DFT results

We ran r2SCAN+rVV10 on the reaction Ti-O + H2 → Ti-H + H-O of one molecule with one Ti-O bond in glassy SrTiO$_3$ (one site chosen for a low-lying TS, bond length 1.79 Å, attacked Ti neighbors: 5 O, leaving O neighbors: 1 Ti + 3 Sr, angles to the bond: 108°, 119°, 131°) (remark: a learned potential made the glass; reducing the cations instead may be far more favourable; the attacked bond doesn't fully break) and found that its calculated supercell bandgap at the Γ point in the transition state is 3.36 eV and its calculated E$_g$(Γ) of the product cell is 3.19 eV.
When the gas-phase addition MoO$_2$(pentane-2,4-dionato)2 + HI → MoO(pentane-2,4-dionato)2(OH)I (acac: acetylacetonate) is calculated with ωB97M-V//ωB97X-D3(BJ) (remark: not checked against measurements), the singlet TS enthalpy relative to isolated reactants (T = 298 K) is 59.8 kJ mol⁻¹.
We ran PBEsol on the band of the torsion of NH2 bonded to Hf (mixed with the wag of NH2 bonded to Hf; rock of NH2 bonded to Hf; one mode per cell) at the reacting site after the step N-Hf(NH2)(NEtMe)2* + NH3 → N-Hf(NH2)2(NEtMe)* + HNEtMe (earlier: Hf(NEtMe)4 binds at N-H and loses NEtMe as HNEtMe, then NH3 replaces the grafted group's NEtMe with NH2, releasing HNEtMe) on NH$_2$/NH-terminated β-Si$_3$N$_4$(0001) (6.0 NH$_2$ nm⁻², 6.0 NH nm⁻²) (simulation cell of 1.5 nm²) (remark: not checked against measurements; the product may have lower forms; less sure, as it couples to atoms that were held) and found that its IR band intensity per simulation cell (electric field along the surface normal) is 0.4 km/mol.
We ran r2SCAN+rVV10 on the band of the O-H stretch of OH bonded to La and Si (one mode per cell) at the reacting site before the step La-O-H* + HfCl4 → La-O-HfCl3* + HCl (earlier: LaCp3 binds at O-H and loses Cp as CpH, then H2O replaces the grafted group's Cp with OH, releasing CpH (twice)) on α-cristobalite SiO$_2$(101) with a single-silanol density of 4.9 nm⁻² (simulation cell of 1.6 nm²) (remark: such values missed their lab check in r2SCAN+rVV10; other bonds also changed, which the equation doesn't show) and found that its harmonic vibrational wavenumber ν̃ is 3770 cm⁻¹, its Morse-estimated fundamental ν$_{01}$ is 3581 cm⁻¹ and its harmonic wavenumber after deuteration (H → D) is 2746 cm⁻¹.
We ran RPBE on rescaled r2SCAN geometries on a free-standing [2-1-10] nanowire (d = 1.2 nm) of Pd$_2$Al$_3$ (#164) (wire stoichiometry Al$_{18}$Pd$_{12}$, 30 atoms in the 1D unit cell) (remark: not checked against measurements) and found that its E − E$_{bulk}$ per atom at 0 K is 0.513 eV per atom and its excess energy normalized by the nominal surface area at 0 K is 1.51 J/m².
When the etch step (*N)(*O)2SiF + HF(g) → (*O)2SiF2 + *NH (HF breaking the Si-N back bond) on amorphous Si$_2$N$_2$O with 1.7 × 10¹⁴ NH$_2$/cm², 3.4 × 10¹⁴ OH/cm² and 3.4 × 10¹⁴ NH/cm² (Si site, starting neighbours F 1.59 Å, O 1.62 Å, O 1.62 Å, N 1.70 Å, the 1.70 Å bond breaks, 1.18 nm² surface cell) is calculated with r2SCAN+rVV10 (remark: not checked against measurements; one patch of a glass that a learned potential made; one site of one small amorphous model; the surface is metastable, as it has a lower form), the initial-state adsorption energy E$_{ad}$ (negative for binding) is -0.83 eV.
We ran optB86b-vdW on a parallel bilayer of boron phosphide sliding from Ab Bc to Ab Ca stacking (stacking listed bottom to top, anions in uppercase) (remark: not checked against measurements) and found that its unit-cell parameter frozen at the single-layer value is 3.212 Å, its change in the potential step ΔV = V(vacuum above) − V(vacuum below) is -314.8 mV, its switchable 2D polarisation (half the magnitude of the change in vertical dipole per unit area) is 1.394 pC/m, its τ$_{max}$ for interlayer sliding is 323 MPa, its monolayer (1L) 2D stiffness C11 is 145.7 N/m and its monolayer (1L) 2D stiffness C12 is 39.3 N/m.
We ran r2SCAN on an In atom (bonded to 6 O; 3.65 Å from the defect) (the higher in shift of 2 such) at interstitial H (charge -1; as H on metal; nearest metals Ga at 1.6 Å, Ga at 2.9 Å, In at 3.0 Å, Zn at 3.5 Å and Ga at 3.5 Å) in amorphous oxide with a metal composition of In:Ga:Zn = 3:2:1 (remark: not checked against measurements; a learned potential made the glass; usually not the lowest form at this charge; without the cell's charged background, about 0.2 eV higher per unit of positive charge; with the core hole its sign may differ) and found that its In 1s binding energy shift without final-state effects, relative to the In average in the defect-free film is -0.21 eV and its initial-state In 1s core-level binding energy shift relative to the same atom in the defect-free structure is -0.04 eV.
When the reaction Al(N(CH3)2)(Cp)* → Al(Cp)* + N(CH3)2* on Al/Cu-terminated θ-CuAl2(101) is calculated with optB88-vdW//rev-vdW-DF2 (remark: this method puts whole depositions too far uphill), the reaction energy for separately adsorbed reactants and products is 0.13 eV.
When the aqueous conversion of [Cu(C9H6NO)(H2O)4]⁺ (octahedral, doublet, ligand bound by 1 phenolic O and 1 ring N) to [Cu(C9H6NO)(H2O)2]⁺ (square planar, doublet, ligand bound by 1 phenolic O and 1 ring N) (balanced by liquid water; ligand, in any protonation state: 8-hydroxyquinolinate) is calculated with r2SCAN-D4/SMD//B3LYP-D4 with no outer waters (remark: not checked against measurements), the standard Gibbs energy difference (products − reactants) at 25 °C is 6.3 kJ mol⁻¹.
When the reaction Hf* + 4 F* + 3 H2(g) → Hf vacancy + HfH3F(g) + 3 HF(g) at a top Hf atom (originally bonded to 6 F; already out on the surface, 6.3 Å from its lattice site) on surface-fluorinated monoclinic HfO$_2$(-111) (F coverage: 18.3 atoms/nm²) (on a reconstructed surface, cell area 1.31 nm²) is calculated with HSE06-D3(BJ)//r2SCAN+rVV10 (remark: r2SCAN+rVV10 missed its lab check on which materials etch; the surface has many rebuilt forms, and lower ones may exist; the surface is metastable, as it has a lower form), the net reaction energy per atom removed is 8.85 eV.
When Te$_{\mathrm{P}}$-Mg$_{\mathrm{Ga}}$ in GaP (charge 0, atom: Te with 3 Ga at 2.61 Å and 1 Mg at 2.72 Å, part of the defect) is calculated with PBEsol ΔSCF on r2SCAN geometries (remark: such values missed their lab check, which had only other elements; one k-point can split like atoms by about 0.3 eV), the Te 3d core-level shift with respect to Te_P in the +1 charge state is -0.52 eV.
We ran optB88-vdW//rev-vdW-DF2 on the decomposition of surface-bound C$_2$H$_5$ to surface-bound CH$_3$CH and hydrogen adatom on Ir(100) (remark: not checked against measurements) and found that its reaction energy for separately adsorbed reactants and products is -0.41 eV.
We ran PBEsol ΔSCF on r2SCAN+rVV10 geometries on a Br atom (bonded to 3 Co of the surface; one of 2 alike) of reacted Br2 (split into 2 × Br (on Co)) on clean Co(0001) (adsorbate coverage of 1.19 per nm²) (remark: not checked against measurements; other products may be lower) and found that its Br 3d5/2 XPS BE shift (ref. Br bonded to Br in Br$_2$ gas, adsorbate-free surface WF added) is -3.27 eV.
When (001)-oriented polar orthorhombic HfO$_2$ (space group Pca2_1) between short-circuited titanium-terminated TiN(111) electrodes (monodomain film of 10 cation layers, rocksalt TiN electrodes strained to the film lattice, sharp interfaces, P relative to cubic fluorite) is calculated with r2SCAN+rVV10 (remark: not checked against measurements), the minimum in-plane principal strain applied to the electrode to match the film (positive for tension) is 0.7 % and the maximum principal strain of the electrode matched to the film (tensile positive) is 1.0 %.
When a substitutional nitrogen impurity (N_O) in amorphous In-Ga-Zn-O of composition In:Ga:Zn = 4:1:1 (on a threefold-coordinated O site with In neighbors at 2.04, 2.09 and 2.12 Å in the pristine host) is calculated with HSE06 (remark: a learned potential made the glass; not checked against measurements, and a related check on crystals missed; a single hole may be bound too weakly; one site in one model), the U_eff is 0.13 eV.
We ran r2SCAN on r2SCAN+rVV10 geometries on an isolated slab of 6 cation layers cleaved from bulk rutile GeO$_2$ (P42/mnm) along the (110) plane (2×1 cell, bare, 2 Y_Ge + 1 V_O per 36 Å² cell, dopants in the second cation layer) (remark: not checked against measurements) and found that its solution energy (taking up bixbyite Y2O3 and giving off rutile GeO2) is 1.201 eV per Y and its E$_{vac}$ offset change vs. undoped film (dopant-side face − far face) is -0.46 eV.
We ran r2SCAN on an O atom (bonded to 3 In and 1 Zn; 3.52 Å from the defect) at an O vacancy (charge 0; the missing O was bonded to 3 In; nearest metals In at 1.6 Å, In at 2.0 Å, In at 2.1 Å, Zn at 3.6 Å and Zn at 3.6 Å) in amorphous indium zinc oxide with an atomic In:Zn ratio of 2:1 (remark: such values missed their lab check; a learned potential made the glass) and found that its ¹⁷O quadrupole coupling constant (C_Q) is 3.11 MHz and its EFG asymmetry parameter η is 0.34.
We ran optB88-vdW//rev-vdW-DF2 on MoO2Br2 adsorbed on Mo(321) precovered with 5.4 Si per nm² (1.11 nm² cell) (remark: the same calculation in rev-vdW-DF2 missed its lab check on clean surfaces; it may split as it lands; an adsorbed state may be short-lived) and found that its adsorption energy relative to that on the clean surface (positive = destabilized) is 2.35 eV.
We ran rev-vdW-DF2 on solid C15H30N3S6Sb (SMILES CCN(CC)C(=S)[S][Sb]([S]C(=S)N(CC)CC)[S]C(=S)N(CC)CC) (molecular crystal in P21/c with Z = 4 in the primitive cell, ordered approximant of a disordered structure) (remark: this method missed its lab check on differences between like compounds; this functional's sublimation energies depend on the pseudopotentials) and found that its ΔH$_{subl}$ at T = 298 K is 203.5 kJ mol⁻¹.
We ran HISS on an N vacancy with added F near the interface of SiO2 on the polar faces of GaN (5.9 Å into the GaN from interface 2, the N face, (000-1), of GaN against SiO2) (remark: one site in one model; an unsure charge correction; not checked against measurements) and found that its F binding energy E$_b$ (free-atom reference, E$_F$ at the GaN VBM, positive = bound) is 5.29 eV.
We ran r2SCAN+rVV10 on a surface Hf atom (bonded to 6 O; 1.5 Å below the adsorbate-free surface's top heavy atom) beside the adsorbed product of the step O-H* + (O)2HfCl2* → (O)3HfCl* + HCl (earlier: HfCl4 binds at O-H and loses Cl as HCl, then the grafted group loses Cl as HCl to another O-H) on hydroxylated (001) face of monoclinic-phase HfO$_2$ bearing 7.6 bridging OH groups per square nanometer (adsorbate coverage of 0.95 per nm²) (remark: the product may have lower forms) and found that its smallest bonded Hf–O distance is 2.01 Å and its longest Hf–O bond is 2.30 Å.
We ran r2SCAN+rVV10 on the reaction Si-O + NH3 → Si-NH2 + H-O of one molecule with one Si-O bond in amorphous La2Si2O7 (at one 1.62 Å bond picked for a low transition state, with the attacked Si bonded to 4 O, and the leaving O to 1 Si and 2 La at angles of 85° and 125° to the bond) (remark: barely checked against measurements; a learned potential made the glass; other bonds change too; probably about 0.2 eV too low, to judge by coupled cluster on molecules; the search is unsure in glasses with a metal; the highest of 3 saddles; includes the molecule's move from another atom, where it may react more easily; a higher saddle may lie on the way) and found that its activation barrier ΔE‡ referenced to the molecule's most stable precursor state at the bond is 1.54 eV.
We ran r2SCAN ΔSCF on HSE06 geometries on an Al atom (bonded to 3 O at 1.75 to 1.77 Å and 1 N at 1.88 Å; bonded to the added N; 1.8 Å into the amorphous Al2O3 from the interface) at an O vacancy with 2 N in place of 2 O beside it (charge +3; spin moment 1 μB; 0.5 Å into the amorphous Al2O3 from the interface) in a stack of a-Al$_2$O$_3$/a-InGaZnO$_4$ stack (remark: atoms' shifts narrowly missed their lab check; one small model of the interface; the mean of any spin-split line; includes a wider rearrangement of the stack; an unsure alignment; atoms move off their sites; the frozen core made Al's shifts 12% off in test molecules) and found that its Al 2p core-level shift with respect to the mean binding energy in the interior of a-Al$_2$O$_3$ without the defect is 0.56 eV.